Computed values

Se4 Sn1 W1 [P2/m] by GGA-PBE → density of states N(E) averaged over approximately E$_{F}$ ± 0.2 eV 0.371 states/eV per atom
half-Heusler TaFeSb [F-43m], biaxial ε$_{∥}$ = +1%, (001) plane by WC → reciprocal of the direction-averaged inverse hole effective mass 0.980 m_e, energy difference ΔE with respect to the unstrained lattice 3.843 meV per atom, average in-plane stress (tensile positive) 3.754 GPa